Computed values

formula & case & functional & remark & result \\
\hline
O dangling bond (backed by one Si) near the interface of SiO2 on Si0.75Ge0.25(001) strained to Si & 5.3 Å into the amorphous SiO2 from interface 1, total charge 0, reaction: O-H + H′2 → O-H′ + HH′ & HSE06 & one path at one site in one model; the reactants have a lower arrangement; this method missed its lab check & energy of the initial state with respect to a lone neutral passivated site and a free H2 molecule 0.17 eV \\
a Si dangling bond (backed by two N and one O) near the interface of Si4O5N2 on Si(001) & 4.1 Å into the amorphous Si4O5N2 from interface 1, total charge 0, reaction: Si-H + H′2 → Si-H′ + HH′ & r2SCAN & one path at one site in one model; not checked against measurements & energy of the initial state with respect to a lone neutral passivated site and a free H2 molecule 0.06 eV; E(TS) w.r.t. isolated passivated site (q = 0) + gas-phase H2 1.97 eV; final-state energy minus the summed energies of the separate neutral passivated site and gas-phase H2 molecule -1.04 eV \\
threefold-coordinated N with a dangling bond (bonded to three Ga) near the Al2O3/Al0.25Ga0.75N(0001) interface & 1.0 Å into the Al0.25Ga0.75N from interface 2, the N face, (000-1), of Al0.25Ga0.75N against Al2O3, total charge 0, reaction: N-H + H′2 → N-H′ + HH′ & HSE06 & one path at one site in one model; not checked against measurements & energy of the initial state with respect to a lone neutral passivated site and a free H2 molecule 0.92 eV; final-state energy minus the summed energies of the separate neutral passivated site and gas-phase H2 molecule 0.92 eV \\
interface between SiO2 and Si(001) in model 2 & Si dangling bond (backed by three Si, a centre of the Pb family) near the interface, 1.2 Å into the Si from interface 2, total charge 0, reaction: Si-H + H′2 → Si-H′ + HH′ & RPBE & one path at one site in one model; the reactants have a lower arrangement; the same calculation in HSE06 missed its lab check & energy of the initial state with respect to a lone neutral passivated site and a free H2 molecule 0.76 eV \\
an N dangling bond (backed by two Al and one Ga) near the interface of Si3N4 on the polar faces of Al0.25Ga0.75N & 0.8 Å into the Al0.25Ga0.75N from interface 2, the N face, (000-1), of Al0.25Ga0.75N against Si3N4, total charge 0, reaction: N-H + H′2 → N-H′ + HH′ & r2SCAN & one path at one site in one model; an end point may not be fully relaxed; not checked against measurements & energy of the initial state with respect to a lone neutral passivated site and a free H2 molecule 0.35 eV \\